Relaxed structures from a DFT study of Pt on In's site in InAl3P4 (P-43m)

They can include metastable forms and reference structures, such as a clean host or a free molecule. Learned potentials proposed many of the starting structures, and made any amorphous part.

A periodic cell (Al36In11P48Pt, atomic moments summing to 1.7 μB), relaxed in r2SCAN:
96
Lattice="5.5794 11.1589 5.5794 5.5794 5.5794 -11.1589 -5.5794 11.1589 -5.5794" pbc="T T T"
Pt 0.003 16.739 -16.733
Al 0.01 13.982 -13.978
Al 2.76 16.741 -13.976
P 1.455 15.29 -12.616
P 4.112 23.782 -12.623
In -0.003 11.171 -11.159
Al 2.788 13.956 -11.16
In 0.001 16.751 -11.167
Al 2.787 19.525 -11.157
Al 2.821 8.345 -11.147
P 4.128 9.708 -9.704
P 1.461 12.624 -9.696
P -1.448 15.291 -9.708
P 4.126 15.29 -9.705
P 1.457 18.195 -9.696
P 4.134 20.865 -9.713
Al 2.815 5.593 -8.401
Al 5.575 8.346 -8.398
Al -0.005 8.382 -8.362
Al 2.79 11.157 -8.368
Al 0.001 13.959 -8.365
Al 5.582 13.958 -8.369
Al 2.789 16.738 -8.364
Al 5.581 19.527 -8.365
Al 2.796 22.317 -8.374
Al -2.818 11.172 -8.339
P 7.037 9.684 -7.053
P 4.122 23.799 -7.06
P 4.117 7.047 -7.045
P 1.454 9.711 -7.027
P -1.461 12.629 -7.04
P 4.117 12.628 -7.041
P 1.45 15.296 -7.021
P 7.038 15.29 -7.035
P 4.115 18.202 -7.031
P 7.05 20.844 -7.024
P 1.45 20.876 -7.031
Al 2.793 2.8 -5.582
In 0 5.591 -5.582
Al -2.821 8.405 -5.571
Al 2.795 8.378 -5.578
In -0.008 11.17 -5.58
In 5.595 11.172 -5.595
Al -2.821 13.926 -5.586
Al 2.79 13.957 -5.574
Al 8.398 13.985 -5.585
In -0.016 16.752 -5.563
In 5.587 16.751 -5.581
Al 2.78 19.536 -5.574
P -4.213 12.534 -4.212
P 9.79 15.374 -4.209
P 1.462 7.046 -4.118
P -1.46 9.712 -4.124
P 4.138 9.717 -4.13
P 1.46 12.616 -4.124
P 7.061 12.636 -4.127
P -1.475 15.264 -4.124
P 4.127 15.298 -4.128
P 1.451 18.215 -4.097
P 7.033 18.209 -4.116
P 4.101 20.874 -4.109
Al 0.012 2.766 -2.759
Al -2.785 5.574 -2.784
Al 2.791 5.578 -2.792
Al -0.002 8.379 -2.792
Al 5.583 8.376 -2.789
Al 2.793 11.159 -2.792
Al -0.001 13.946 -2.793
Al 5.584 13.957 -2.798
Al 2.783 16.738 -2.782
Al -0.009 19.562 -2.759
P 1.456 4.131 -1.453
P -1.46 7.046 -1.46
P 4.116 7.047 -1.461
P 1.454 9.711 -1.453
P -1.477 12.623 -1.476
P 4.125 12.624 -1.465
P 7.051 15.293 -1.476
P 4.097 18.219 -1.456
P 1.445 15.284 -1.446
P 1.366 20.955 -1.369
In 0 5.589 0
Al 2.789 8.378 0.004
In -0.001 11.177 -0.001
In 5.576 11.172 0.006
Al 2.792 13.948 0.003
In -0.001 16.76 -0.001
P 1.459 7.044 1.459
P 4.125 9.711 1.459
P 1.477 12.618 1.478
P 7.042 12.624 1.458
P 4.133 15.265 1.47
P 1.465 18.198 1.464
Al 2.785 5.576 2.785
Al 2.823 11.16 2.823
P 4.22 12.53 4.219

A periodic cell (Al36In11P48Pt, charge +2, atomic moments summing to 0.6 μB), relaxed in r2SCAN:
96
Lattice="5.5794 11.1589 5.5794 5.5794 5.5794 -11.1589 -5.5794 11.1589 -5.5794" pbc="T T T"
Al 0.055 13.982 -13.965
Al 2.804 11.152 -13.931
P 1.463 15.291 -12.594
P 4.111 23.766 -12.62
In -0.012 11.191 -11.153
Al 2.781 19.521 -11.163
In 5.576 22.322 -11.155
Al 2.778 8.37 -11.118
Al 2.8 13.95 -11.146
In 0.004 16.75 -11.147
P 4.128 9.715 -9.715
P 1.458 12.622 -9.696
P 7.039 12.629 -9.697
P -1.447 15.288 -9.701
P 4.122 15.299 -9.7
P 1.454 18.204 -9.695
P 7.04 18.215 -9.691
P 4.122 20.862 -9.713
Al 2.792 5.647 -8.388
Al 5.535 8.344 -8.398
Al -2.798 11.23 -8.354
Al 2.786 11.162 -8.364
Al 0.02 13.976 -8.364
Al 5.564 13.951 -8.377
Al 8.343 16.72 -8.377
Al 2.784 16.75 -8.362
Al 5.568 19.534 -8.361
Al 2.798 22.329 -8.388
Al -0.021 8.399 -8.348
P 7.028 9.667 -7.074
P 4.13 23.81 -7.072
P 4.124 7.041 -7.026
P 1.461 9.706 -7.031
P -1.428 12.625 -7.034
P 4.115 12.625 -7.037
P 1.455 15.31 -7.01
P 7.004 15.305 -7.039
P 4.097 18.223 -7.024
P 1.454 20.893 -7.04
P 7.039 20.851 -7.018
P 9.76 18.086 -6.947
Al 2.809 2.821 -5.597
In 0.01 5.601 -5.576
Al 2.799 8.39 -5.57
In 0.027 11.171 -5.573
In 5.594 11.169 -5.611
Al -2.796 13.931 -5.624
Al 2.788 13.963 -5.57
Al 8.373 13.984 -5.639
In -0.018 16.757 -5.556
In 5.548 16.761 -5.583
Al 2.76 19.555 -5.57
Al -2.787 8.393 -5.519
P -4.192 12.457 -4.214
P 9.817 15.409 -4.236
P 1.475 7.038 -4.119
P -1.414 9.706 -4.115
P 4.147 9.726 -4.128
P 1.471 12.624 -4.115
P 7.065 12.65 -4.145
P -1.482 15.252 -4.126
P 4.111 15.311 -4.118
P 1.435 18.238 -4.074
P 7 18.213 -4.118
P 4.085 20.887 -4.1
Al 0.042 2.785 -2.779
Al 2.806 5.583 -2.788
Al 0.028 8.367 -2.774
Al 5.586 8.385 -2.789
Al -2.764 11.114 -2.778
Al 2.803 11.166 -2.787
Al 0 13.942 -2.79
Al 5.58 13.971 -2.812
Al 2.77 16.749 -2.768
Al -0.057 19.571 -2.758
P -1.453 7.048 -1.457
P 4.129 7.048 -1.454
P -1.467 12.619 -1.467
P 4.135 12.638 -1.469
P 7.052 15.303 -1.488
P 1.454 4.136 -1.447
P 1.468 9.717 -1.448
P 1.447 15.282 -1.445
P 4.097 18.223 -1.441
P 1.367 20.989 -1.31
Pt -0.012 0.04 -0.01
In 0.004 5.605 0.001
Al 2.79 8.373 -0.001
In 0.001 11.166 0.002
In 5.574 11.18 -0.01
Al 2.797 13.95 0
P 4.118 9.729 1.45
P 7.04 12.636 1.437
P 4.141 15.262 1.475
P 1.467 18.184 1.466
Al 2.774 5.567 2.773

A periodic cell (Al18In5P24Pt, charge -3), relaxed in r2SCAN with forces of up to 0.18 eV/Å left:
48
Lattice="-5.5794 -5.5794 5.5794 -5.5794 5.5794 5.5794 -5.5794 0 -11.1589" pbc="T T T"
P -7.091 1.502 -7.06
Al -8.473 2.89 -5.656
In -5.631 0.036 -5.638
Al -8.46 -2.842 -5.549
P -9.822 -4.18 -4.197
P -7.056 -1.443 -4.158
P -9.735 1.482 -4.153
P -12.609 -1.45 -4.085
Al -2.772 0.019 -2.876
Al -11.25 2.842 -2.864
Al -11.123 -2.81 -2.825
Al -5.586 -2.759 -2.81
Al -8.383 0.029 -2.833
P -7.034 -4.12 -1.486
P -9.696 -1.424 -1.466
P -4.099 -1.432 -1.499
P -12.661 1.471 -1.478
P -7.034 1.487 -1.508
P -9.738 4.133 -1.494
Al -8.349 -2.762 -0.031
In -11.197 0.024 -0.033
In -5.544 0.056 -0.048
Al -8.383 2.801 -0.042
P -9.726 -4.104 1.385
P -12.642 -1.428 1.438
P -7.012 -1.402 1.391
P -1.4 -1.338 1.36
P -9.713 1.463 1.434
P -7.025 4.111 1.389
P -4.111 1.451 1.477
Al -5.566 -2.788 2.72
Al -2.769 -0.049 2.749
Al -14.021 0.064 2.722
Al -11.123 -2.728 2.765
Al -8.381 -0.016 2.792
Al -5.523 2.876 2.828
P -6.962 -4.18 3.911
P -9.608 -1.532 4.144
P -4.14 -1.469 4.111
P -7.031 1.479 4.089
In -11.104 -0.028 5.503
Pt -5.851 -5.298 5.629
In -5.612 -0.016 5.561
Al -8.305 2.848 5.595
Al -7.957 -3.179 5.716
P -9.678 1.462 6.972
Al -8.471 -0.042 8.416
P -9.911 -1.25 9.852

A periodic cell (Al18In5P24Pt, charge +3), relaxed in HSE06:
48
Lattice="-5.5794 -5.5794 5.5794 -5.5794 5.5794 5.5794 -5.5794 0 -11.1589" pbc="T T T"
Al -8.368 0.097 -8.363
P -7.063 1.497 -6.992
Al -8.35 -2.77 -5.677
In -5.594 -0.005 -5.544
Al -8.378 2.814 -5.486
P -9.822 -4.236 -4.255
P -7.074 -1.501 -4.136
P -9.697 1.429 -4.125
Al -11.241 -2.78 -2.784
Al -2.802 -0.08 -2.799
Al -8.36 -0.027 -2.788
Al -11.061 2.813 -2.809
Al -5.569 2.759 -2.778
P -7.067 -4.142 -1.506
P -9.69 -1.519 -1.5
P -4.176 -1.449 -1.465
P -7.036 1.434 -1.457
P -12.583 1.497 -1.509
P -9.708 4.143 -1.431
P -15.4 -1.314 -1.336
In -11.124 -0.008 -0.056
Al -8.368 -2.833 -0.008
In -5.607 -0.006 0.033
Al -8.368 2.766 -0.011
P -1.357 -1.33 1.334
P -12.562 -1.444 1.444
P -9.698 1.436 1.439
P -7.033 4.146 1.413
P -9.674 -4.141 1.487
P -7.044 -1.514 1.477
P -4.16 1.501 1.501
Al -5.504 -2.779 2.764
Al -13.936 -0.082 2.782
Al -8.379 -0.03 2.768
Al -11.172 2.756 2.757
Al -5.684 2.817 2.795
P -9.661 -1.508 4.117
P -4.099 -1.427 4.081
P -7.045 1.427 4.109
P -6.917 -4.238 4.241
In -11.14 -0.01 5.52
Al -8.366 2.809 5.471
Pt -5.588 -5.564 5.584
In -5.579 0.008 5.569
Al -8.384 -2.777 5.662
P -9.684 1.492 6.98
P -7.063 -1.423 7.06
Al -8.371 0.098 8.346

A periodic cell (Al18In5P24Pt, charge +2, net moment 1 μB), relaxed in HSE06:
48
Lattice="-5.5794 -5.5794 5.5794 -5.5794 5.5794 5.5794 -5.5794 0 -11.1589" pbc="T T T"
P -7.047 1.484 -7.009
Al -8.353 -2.797 -5.665
In -5.581 -0.003 -5.554
Al -8.348 2.824 -5.522
P -9.798 -4.266 -4.295
P -7.071 -1.492 -4.146
P -12.615 -1.439 -4.115
P -9.692 1.46 -4.139
Al -11.205 -2.826 -2.828
Al -2.801 -0.066 -2.762
Al -8.365 -0.012 -2.799
Al -13.906 0.082 -2.825
Al -5.561 2.768 -2.77
Al -11.087 2.862 -2.849
P -7.068 -4.14 -1.5
P -9.692 -1.52 -1.512
P -12.56 1.514 -1.527
P -4.188 -1.451 -1.45
P -15.289 -1.286 -1.365
P -7.035 1.437 -1.449
P -9.696 4.146 -1.446
In -11.121 0 -0.065
Al -8.369 -2.821 -0.003
Al -8.365 2.777 -0.002
In -5.61 -0.001 0.056
P -12.547 -1.447 1.442
P -1.442 -1.275 1.363
P -9.698 1.439 1.444
P -7.036 4.151 1.441
P -9.67 -4.141 1.493
P -7.04 -1.521 1.503
P -4.176 1.514 1.52
Al -5.535 -2.827 2.824
Al -13.934 -0.067 2.756
Al -8.367 -0.013 2.79
Al -2.828 0.083 2.819
Al -11.177 2.766 2.762
Al -5.649 2.86 2.84
P -9.666 -1.488 4.135
P -4.118 -1.444 4.109
P -7.045 1.462 4.133
P -6.956 -4.26 4.3
In -11.149 0 5.544
Al -8.382 2.829 5.519
In -5.577 0.014 5.574
Pt -5.578 5.522 5.57
Al -8.387 -2.789 5.659
P -9.688 1.487 7.008

A periodic cell (Al18In5P24Pt, charge +1), relaxed in HSE06:
48
Lattice="-5.5794 -5.5794 5.5794 -5.5794 5.5794 5.5794 -5.5794 0 -11.1589" pbc="T T T"
P -7.035 1.467 -7.04
Al -8.349 -2.818 -5.659
In -5.572 -0.002 -5.574
Al -8.317 2.832 -5.566
P -9.761 -4.313 -4.359
P -7.066 -1.479 -4.159
P -9.685 1.491 -4.155
P -12.588 -1.46 -4.138
Al -11.166 -2.885 -2.889
Al -11.116 2.911 -2.894
Al -8.372 0 -2.812
Al -13.86 0.06 -2.838
Al -5.554 2.774 -2.773
Al -2.806 -0.05 -2.731
P -7.067 -4.144 -1.494
P -9.696 -1.529 -1.533
P -12.537 1.529 -1.547
P -9.686 4.149 -1.468
P -4.203 -1.455 -1.444
P -15.195 -1.245 -1.368
P -7.035 1.44 -1.446
In -11.115 0.003 -0.082
Al -8.369 -2.811 -0.002
Al -8.366 2.789 -0.001
In -5.616 -0.001 0.073
P -12.533 -1.449 1.435
P -1.521 -1.231 1.369
P -9.699 1.443 1.444
P -9.67 -4.145 1.491
P -7.04 -1.528 1.527
P -4.207 1.53 1.544
P -7.045 4.153 1.464
Al -13.931 -0.051 2.726
Al -8.364 0.001 2.806
Al -2.872 0.064 2.829
Al -11.188 2.772 2.764
Al -5.57 -2.882 2.88
Al -5.617 2.916 2.892
P -9.675 -1.477 4.149
P -4.142 -1.463 4.128
P -7.05 1.493 4.149
P -6.999 -4.291 4.355
In -11.157 0.004 5.568
In -5.575 0.024 5.573
Al -8.406 2.844 5.562
Pt -5.583 5.44 5.555
Al -8.399 -2.807 5.658
P -9.691 1.474 7.036

A periodic cell (Al18In5P24Pt, net moment 3 μB), relaxed in HSE06:
48
Lattice="-5.5794 -5.5794 5.5794 -5.5794 5.5794 5.5794 -5.5794 0 -11.1589" pbc="T T T"
Al -8.339 0.017 -8.397
P -7.051 1.475 -7.025
Al -8.397 -2.814 -5.602
In -5.588 0.004 -5.574
Al -8.397 2.825 -5.572
P -9.793 -4.204 -4.216
P -7.055 -1.475 -4.138
P -9.701 1.455 -4.128
Al -11.177 -2.815 -2.821
Al -8.368 -0.006 -2.795
Al -2.757 -0.004 -2.761
Al -11.146 2.825 -2.824
P -7.051 -4.135 -1.476
P -9.704 -1.482 -1.48
P -4.129 -1.453 -1.46
P -7.03 1.448 -1.453
P -12.607 1.478 -1.482
P -9.705 4.133 -1.455
Al -8.367 -2.799 -0.003
In -11.157 -0.003 -0.03
In -5.573 -0.002 0.02
Al -8.367 2.792 -0.003
P -1.369 -1.363 1.367
P -9.704 1.449 1.448
P -7.03 4.134 1.448
P -9.685 -4.135 1.47
P -12.605 -1.45 1.452
P -7.028 -1.48 1.472
P -4.129 1.48 1.478
Al -11.151 -2.794 2.79
Al -5.559 -2.815 2.814
Al -13.977 -0.004 2.754
Al -8.367 -0.007 2.787
Al -11.166 2.786 2.782
Al -5.59 2.826 2.819
P -9.68 -1.477 4.129
P -4.105 -1.443 4.103
P -7.036 1.456 4.121
P -6.943 -4.204 4.21
Pt -5.58 -5.574 5.578
Al -8.337 -2.813 5.596
In -11.145 0.002 5.564
In -5.578 -0.004 5.574
Al -8.339 2.824 5.568
P -7.05 -1.441 7.05
P -9.686 1.473 7.02
Al -8.396 0.018 8.39
P -9.79 -1.359 9.79

A periodic cell (Al18In5P24Pt, charge -1, net moment 2 μB), relaxed in HSE06:
48
Lattice="-5.5794 -5.5794 5.5794 -5.5794 5.5794 5.5794 -5.5794 0 -11.1589" pbc="T T T"
P -7.045 1.472 -7.028
Al -8.416 -2.848 -5.588
In -5.585 0.001 -5.584
Al -8.39 2.852 -5.613
P -9.824 -4.258 -4.271
P -7.063 -1.471 -4.146
P -9.706 1.494 -4.137
Al -11.153 -2.857 -2.859
Al -5.594 -2.785 -2.796
Al -8.381 0.01 -2.809
Al -11.186 2.871 -2.846
Al -2.743 0.017 -2.731
P -7.055 -4.134 -1.477
P -9.708 -1.483 -1.492
P -4.133 -1.452 -1.459
P -12.594 1.484 -1.491
P -7.031 1.451 -1.455
P -9.698 4.135 -1.466
P -15.267 -1.321 -1.443
Al -8.368 -2.788 -0.001
In -11.159 -0.001 -0.037
In -5.573 -0.003 0.028
Al -8.367 2.8 -0.003
P -1.456 -1.304 1.428
P -9.684 -4.136 1.472
P -7.024 -1.483 1.487
P -12.602 -1.449 1.451
P -9.703 1.452 1.45
P -4.142 1.482 1.484
P -7.037 4.137 1.462
Al -13.994 0.015 2.726
Al -11.144 -2.784 2.789
Al -8.354 0.009 2.803
Al -2.812 0.009 2.808
Al -5.551 2.867 2.838
Al -5.585 -2.86 2.856
P -9.676 -1.469 4.14
P -4.137 -1.461 4.134
P -7.033 1.496 4.132
P -6.919 -4.256 4.272
Al -8.323 -2.843 5.583
In -11.151 0.004 5.576
In -5.578 0.012 5.574
Al -8.341 2.858 5.61
Pt -5.57 5.421 5.566
P -7.018 -1.458 7.019
P -9.691 1.474 7.022
Al -8.344 0.01 8.344

A periodic cell (Al18In5P24Pt, charge -2, net moment 1 μB), relaxed in HSE06:
48
Lattice="-5.5794 -5.5794 5.5794 -5.5794 5.5794 5.5794 -5.5794 0 -11.1589" pbc="T T T"
P -6.968 -1.272 -9.755
Al -8.366 -0.02 -8.369
P -9.708 -1.48 -7.016
P -7.066 1.484 -7.029
In -11.149 0.002 -5.576
In -5.607 0.013 -5.597
Al -8.416 2.888 -5.623
Al -8.432 -2.879 -5.544
P -9.757 -4.277 -4.165
P -12.589 -1.478 -4.132
P -7.056 -1.466 -4.138
P -9.703 1.503 -4.131
Al -11.124 -2.872 -2.845
Al -5.581 -2.767 -2.777
Al -13.932 -0.019 -2.781
Al -8.376 0.021 -2.806
Al -2.765 0.035 -2.781
Al -11.2 2.883 -2.844
P -9.704 -1.46 -1.476
P -4.11 -1.44 -1.456
P -12.596 1.483 -1.473
P -7.024 1.463 -1.452
P -9.699 4.133 -1.45
P -7.011 -4.117 -1.428
P -15.325 -1.283 -1.403
Al -8.358 -2.764 0.008
Pt -16.721 0.002 0.002
In -11.157 0.011 -0.017
In -5.558 0.007 0.026
Al -8.361 2.808 0.005
P -9.71 -4.117 1.44
P -7.011 -1.461 1.491
P -12.607 -1.437 1.464
P -9.694 1.464 1.467
P -4.123 1.481 1.482
P -7.021 4.132 1.46
Al -11.141 -2.768 2.786
Al -13.954 0.036 2.791
Al -8.343 0.019 2.818
Al -5.594 -2.879 2.86
Al -5.519 2.88 2.85
P -9.666 -1.467 4.148
P -7.018 1.504 4.141
P -6.965 -4.283 4.185
Al -8.288 -2.877 5.555
In -11.114 0.012 5.605
Al -8.301 2.889 5.635
P -9.654 1.484 7.038

A periodic cell (Al18In5P24Pt, charge -3), relaxed in HSE06:
48
Lattice="-5.5794 -5.5794 5.5794 -5.5794 5.5794 5.5794 -5.5794 0 -11.1589" pbc="T T T"
Al -8.294 -0.054 -8.433
P -7.038 1.465 -7.052
P -9.679 -1.45 -7.04
Pt -11.145 -5.57 -5.582
In -11.149 -0.02 -5.574
In -5.579 0.019 -5.6
Al -8.419 2.845 -5.648
Al -8.44 -2.846 -5.532
P -9.797 -4.209 -4.208
P -12.492 4.229 -4.219
P -12.62 -1.449 -4.108
P -7.033 -1.443 -4.131
P -9.702 1.482 -4.126
Al -11.12 -2.841 -2.856
Al -5.575 -2.76 -2.771
Al -8.375 0.02 -2.798
Al -11.222 2.841 -2.838
Al -14.004 -0.05 -2.716
Al -2.708 0.066 -2.72
P -9.708 -1.443 -1.454
P -7.021 1.469 -1.451
P -9.698 4.129 -1.47
P -7.033 -4.117 -1.445
P -15.377 -1.358 -1.356
P -4.087 -1.45 -1.449
P -12.628 1.466 -1.448
Al -8.359 -2.758 0.01
In -11.179 0.011 -0.002
In -5.536 0.013 0.011
Al -8.36 2.822 0.005
P -9.69 -4.12 1.459
P -12.632 -1.448 1.46
P -7.005 -1.441 1.467
P -9.698 1.469 1.463
P -4.089 1.467 1.462
P -7.022 4.128 1.481
Al -14.009 0.066 2.731
Al -11.146 -2.76 2.781
Al -8.345 0.018 2.808
Al -5.5 2.839 2.849
Al -5.597 -2.844 2.866
P -9.688 -1.443 4.141
P -7.02 1.48 4.139
P -6.921 -4.206 4.219
Al -8.28 -2.844 5.542
In -11.143 0.019 5.608
Al -8.297 2.848 5.66
P -9.681 1.465 7.058

A periodic cell (Al18In5P24Pt, charge +1, net moment 2 μB), relaxed in HSE06:
48
Lattice="-5.5794 -5.5794 5.5794 -5.5794 5.5794 5.5794 -5.5794 0 -11.1589" pbc="T T T"
P -7.079 1.499 -7.001
Al -8.394 -2.845 -5.619
In -5.616 -0.002 -5.568
Al -8.398 2.869 -5.545
P -9.772 -4.295 -4.184
P -7.082 -1.499 -4.144
P -9.705 1.474 -4.137
Al -11.189 -2.842 -2.813
Al -8.376 -0.007 -2.804
Al -2.813 -0.045 -2.814
Al -5.565 2.776 -2.781
Al -11.118 2.866 -2.832
P -7.034 -4.134 -1.463
P -9.7 -1.503 -1.499
P -4.161 -1.446 -1.463
P -7.036 1.438 -1.457
P -12.578 1.499 -1.508
P -9.704 4.139 -1.431
Al -8.368 -2.807 -0.002
In -11.135 -0.001 -0.046
In -5.595 -0.003 0.037
Al -8.366 2.776 -0.003
P -1.399 -1.26 1.391
P -7.029 4.142 1.425
P -9.703 -4.135 1.457
P -7.03 -1.504 1.493
P -12.574 -1.442 1.455
P -9.697 1.44 1.452
P -4.158 1.498 1.501
Al -5.548 -2.846 2.811
Al -13.923 -0.045 2.807
Al -8.359 -0.008 2.796
Al -2.82 0.058 2.82
Al -11.172 2.776 2.772
Al -5.617 2.864 2.821
P -9.654 -1.499 4.135
P -4.124 -1.468 4.119
P -7.031 1.474 4.128
P -6.973 -4.299 4.189
Al -8.336 2.868 5.538
Pt -5.576 -5.572 5.578
Al -8.343 -2.844 5.613
In -11.118 -0.001 5.557
In -5.578 0.006 5.575
P -7.032 -1.466 7.034
P -9.657 1.498 6.998
Al -8.335 0.057 8.333
P -9.759 -1.266 9.759

A periodic cell (Al18In5P24Pt, charge -1), relaxed in HSE06:
48
Lattice="-5.5794 -5.5794 5.5794 -5.5794 5.5794 5.5794 -5.5794 0 -11.1589" pbc="T T T"
P -7.006 -1.174 -9.719
P -9.73 -1.513 -6.995
P -7.1 1.511 -7.007
Al -8.424 -2.917 -5.558
In -11.148 0.015 -5.576
In -5.64 0.006 -5.596
Al -8.419 2.94 -5.598
P -12.567 -1.51 -4.154
P -9.723 -4.373 -4.137
P -7.084 -1.489 -4.144
P -9.71 1.529 -4.138
Al -11.133 -2.912 -2.842
Al -5.59 -2.781 -2.786
Al -13.865 0.015 -2.844
Al -8.387 0.021 -2.816
Al -2.824 -0.003 -2.836
Al -11.175 2.932 -2.845
P -9.704 -1.485 -1.5
P -4.144 -1.432 -1.462
P -12.566 1.502 -1.502
P -7.026 1.45 -1.459
P -6.993 -4.117 -1.409
P -15.291 -1.178 -1.434
P -9.693 4.139 -1.424
Al -8.362 -2.77 0.009
Pt -16.726 0.004 0.005
In -11.137 0.01 -0.035
In -5.577 0.01 0.045
Al -8.356 2.788 0.005
P -9.732 -4.121 1.422
P -7.023 4.143 1.436
P -7.012 -1.485 1.512
P -12.577 -1.432 1.47
P -9.689 1.453 1.469
P -4.151 1.503 1.514
Al -11.13 -2.777 2.796
Al -13.895 -0.003 2.847
Al -8.333 0.021 2.825
Al -5.586 -2.915 2.853
Al -2.853 0.015 2.854
Al -5.545 2.931 2.855
P -7.011 1.529 4.15
P -6.997 -4.375 4.153
P -9.633 -1.489 4.154
Al -8.294 -2.917 5.568
In -11.08 0.007 5.6
Al -8.302 2.94 5.608
P -9.621 1.508 7.016

A periodic cell (Al18In5P24Pt, net moment 1 μB), relaxed in HSE06 with forces of up to 0.11 eV/Å left:
48
Lattice="-5.5794 -5.5794 5.5794 -5.5794 5.5794 5.5794 -5.5794 0 -11.1589" pbc="T T T"
P -7.078 1.497 -7.004
Al -8.418 -2.884 -5.602
In -5.615 0 -5.574
Al -8.396 2.901 -5.587
P -9.807 -4.345 -4.241
P -12.575 -1.486 -4.16
P -7.09 -1.497 -4.154
P -9.709 1.515 -4.142
Al -11.165 -2.888 -2.85
Al -13.857 0.044 -2.878
Al -5.601 -2.794 -2.803
Al -8.386 0.008 -2.818
Al -2.787 -0.024 -2.782
Al -11.163 2.911 -2.849
P -7.042 -4.135 -1.467
P -9.707 -1.504 -1.512
P -4.159 -1.443 -1.463
P -15.241 -1.215 -1.474
P -7.035 1.443 -1.458
P -12.57 1.504 -1.515
P -9.703 4.141 -1.441
In -11.139 0.001 -0.052
Al -8.368 -2.794 -0.001
In -5.593 -0.002 0.043
Al -8.367 2.786 -0.003
P -7.032 4.143 1.434
P -9.697 -4.137 1.462
P -7.025 -1.506 1.508
P -12.576 -1.44 1.455
P -1.488 -1.2 1.46
P -9.699 1.444 1.454
P -4.167 1.502 1.507
Al -5.571 -2.893 2.848
Al -11.137 -2.792 2.796
Al -13.949 -0.024 2.776
Al -8.349 0.006 2.811
Al -5.574 2.908 2.839
Al -2.878 0.047 2.871
P -9.649 -1.495 4.147
P -7.029 1.515 4.135
P -6.937 -4.347 4.245
P -4.159 -1.489 4.152
Al -8.32 -2.88 5.597
In -11.12 0.004 5.566
In -5.577 0.027 5.573
Al -8.337 2.904 5.583
Pt -5.572 5.397 5.571
P -9.656 1.498 7

A periodic cell (Al18In5P24Pt, charge +3), relaxed in DD-RSH-CAM:
48
Lattice="-5.5794 -5.5794 5.5794 -5.5794 5.5794 5.5794 -5.5794 0 -11.1589" pbc="T T T"
Al -8.363 0.098 -8.367
P -7.069 1.502 -6.991
Al -8.355 -2.773 -5.678
In -5.596 -0.004 -5.543
Al -8.382 2.819 -5.485
P -9.823 -4.236 -4.255
P -7.079 -1.505 -4.136
P -9.694 1.429 -4.123
Al -11.244 -2.783 -2.787
Al -2.799 -0.08 -2.794
Al -8.36 -0.029 -2.788
Al -11.059 2.817 -2.813
Al -5.568 2.758 -2.777
P -7.071 -4.141 -1.51
P -9.688 -1.526 -1.505
P -4.175 -1.452 -1.468
P -7.038 1.435 -1.458
P -12.584 1.504 -1.515
P -9.705 4.142 -1.432
In -11.125 -0.008 -0.059
Al -8.368 -2.834 -0.008
In -5.606 -0.005 0.036
Al -8.368 2.766 -0.011
P -1.355 -1.329 1.333
P -12.562 -1.446 1.447
P -9.696 1.437 1.441
P -7.035 4.146 1.413
P -9.67 -4.14 1.491
P -7.045 -1.519 1.482
P -4.16 1.507 1.507
Al -5.502 -2.783 2.768
Al -13.94 -0.082 2.778
Al -8.379 -0.032 2.769
Al -11.174 2.756 2.756
Al -5.686 2.821 2.799
P -9.656 -1.514 4.116
P -4.094 -1.427 4.076
P -7.048 1.428 4.107
P -6.916 -4.238 4.242
In -11.139 -0.009 5.519
Al -8.362 2.813 5.47
Pt -5.587 -5.563 5.583
In -5.579 0.006 5.569
Al -8.379 -2.781 5.664
P -9.679 1.497 6.98
P -7.068 -1.421 7.065
Al -8.375 0.099 8.35
P -9.822 -1.314 9.823

A periodic cell (Al18In5P24Pt, charge +2, net moment 1 μB), relaxed in DD-RSH-CAM:
48
Lattice="-5.5794 -5.5794 5.5794 -5.5794 5.5794 5.5794 -5.5794 0 -11.1589" pbc="T T T"
P -7.052 1.489 -7.008
Al -8.357 -2.8 -5.666
In -5.582 -0.003 -5.553
Al -8.352 2.829 -5.523
P -9.802 -4.267 -4.297
P -7.076 -1.496 -4.146
P -12.618 -1.438 -4.112
P -9.69 1.461 -4.137
Al -11.086 2.866 -2.852
Al -11.208 -2.829 -2.83
Al -2.797 -0.066 -2.758
Al -8.366 -0.013 -2.8
Al -13.908 0.083 -2.825
Al -5.56 2.768 -2.769
P -7.073 -4.14 -1.504
P -9.69 -1.526 -1.517
P -4.187 -1.454 -1.453
P -7.036 1.437 -1.45
P -12.562 1.52 -1.532
P -15.288 -1.283 -1.368
P -9.693 4.144 -1.447
In -11.122 0 -0.069
Al -8.369 -2.821 -0.003
Al -8.365 2.777 -0.002
In -5.608 -0.001 0.058
P -12.548 -1.449 1.445
P -1.443 -1.272 1.366
P -9.696 1.439 1.446
P -7.038 4.15 1.442
P -9.666 -4.14 1.498
P -7.042 -1.526 1.507
P -4.175 1.519 1.525
Al -5.533 -2.83 2.826
Al -13.939 -0.068 2.752
Al -8.367 -0.014 2.791
Al -2.826 0.084 2.819
Al -11.179 2.766 2.761
Al -5.649 2.864 2.843
P -9.661 -1.494 4.134
P -4.115 -1.445 4.105
P -7.048 1.463 4.132
P -6.951 -4.261 4.302
In -11.148 0 5.543
Al -8.378 2.834 5.519
In -5.577 0.014 5.573
Pt -5.578 5.519 5.571
Al -8.382 -2.792 5.661
P -9.684 1.491 7.007
